First-principles data

| crystal | space group | functional | remark | ΔH_mix relative to AlP (F4̄3m) and BP (F4̄3m) [meV atom⁻¹] |
|---|---|---|---|---|
| AlB₃P₄ | P4̄3m, #215 | PET-OMat-S (machine-learned potential) | - | 255.5 |
| AlBP₂ | P4̄m2, #115 | MACE-MPA-0 (machine-learned potential) | doubtful: the cell and its end members may not have kept one structure | 278.3 |